Calculated properties

| Crystal | Symmetry | System | Functional | Surface energy σ [J/m^2] |
|---|---|---|---|---|
| NiGeO$_3$(210) slab | Pbca, no. 61 | - | r2SCAN+U | 1.0 |
| Bi$_2$Sr$_3$O(120) slab | Pbam, no. 55 | - | r2SCAN+rVV10 | 0.7 |
| SnBi$_2$S$_4$(100) slab | Pnma, no. 62 | - | DFT (r2SCAN) | 0.2 |
| Sb$_2$Br$_5$Cl(01$\bar{1}$) slab | P1, no. 1 | - | r2SCAN+rVV10 | 0.1 |
| AlOs$_4$Si$_3$(110) slab | Im$\bar{3}$m, no. 229 | - | DFT (PBEsol) | 2.2 |
| InMg$_2$AgSe$_4$(31$\bar{1}$) slab | Cm, no. 8 | - | r2SCAN+rVV10 | 0.6 |
| thorium dodecaboride(100) slab | Fm$\bar{3}$m, no. 225 | - | DFT (r2SCAN) | 2.9 |
| GaFeBi$_2$O$_6$(01$\bar{1}$2) slab | R3, no. 146 | - | r2SCAN+U | 0.8 |
| Ba4MgSb3O12 | Im-3m | (110) surface | DFT (r2SCAN) | 0.7 |
| GaInS$_2$(102) slab | Pnma, no. 62 | - | r2SCAN+rVV10 | 0.6 |
| RhNbTa$_2$(111) slab | Fm$\bar{3}$m, no. 225 | - | DFT (r2SCAN) | 2.9 |
| (NO)(BF4) | P212121 | (011) surface | r2SCAN+rVV10 | 0.3 |
| MoVHf(110) slab | Imma, no. 74 | - | DFT (r2SCAN) | 2.7 |
| Ga$_4$ZnSb$_4$Te(10$\bar{2}$) slab | P1, no. 1 | - | r2SCAN+rVV10 | 0.6 |
| In$_3$SbSe$_2$(110) slab | I4/mmm, no. 139 | - | r2SCAN+rVV10 | 0.4 |
| Y$_4$Ba$_3$O$_9$(01$\bar{1}$2) slab | R3, no. 146 | - | DFT (PBEsol) | 0.9 |